DFT (r2SCAN) run on CoHf₆As₂ (P6̄2m, No. 189) finished: absorption cross section per unit volume of a small sphere in water from 400 to 700 nm = 14 μm²/μm³, absorption cross section per unit volume of a small sphere in water from 700 to 1350 nm = 4.3 μm²/μm³
DFT (r2SCAN) run on BaGe (Cmcm, No. 63) finished: imaginary dielectric function ε2 (interband only) at 3 eV = 15, imaginary dielectric function ε2 (interband only) at 5 eV = 6.0
DFT (r2SCAN) run on Y2Ta4In3C3 (C2/c) finished: average volume per atom = 17 Å^3/atom
DFT (r2SCAN) run on RhNi₃Y₂Ge₄ (P4̄m2, No. 115) (remark: metallic, and in good metals electrons carry most of the heat) finished: bulk modulus divided by modulus of rigidity = 2.26, longitudinal speed of sound = 5.33 km/s, transverse sound velocity = 2.81 km/s, average sound velocity = 3.15 km/s, TD = 371 K, minimum lattice thermal conductivity κ_min = 0.96 W/(m·K)
DFT (r2SCAN) run on one-dimensional long-period superstructure Cu₃Pd (P4/mmm, No. 123) finished: real part of the dielectric function at 633 nm = -10, ε″(633 nm) = 16
r2SCAN + SOC run on AgK₂AsO₄ (I4̄, No. 82) finished: magnitude of the valence-band spin splitting = 13 meV, valence-band linear Rashba/Dresselhaus spin-splitting coefficient = 0.06 eV Å, conduction-electron spin splitting = 0.00 meV
DFT (r2SCAN) run on Au6InSb (I4/mmm) (remark: metallic, and in good metals electrons carry most of the heat) finished: bulk modulus divided by modulus of rigidity = 5.46, longitudinal speed of sound = 3.04 km/s, transverse sound velocity = 1.17 km/s, average sound velocity = 1.32 km/s, TD = 147 K, minimum lattice thermal conductivity κ_min = 0.41 W/(m·K)
DFT (r2SCAN) run on LiTlS2 (Pna21) finished: calculated direct band gap with SOC = 1.63 eV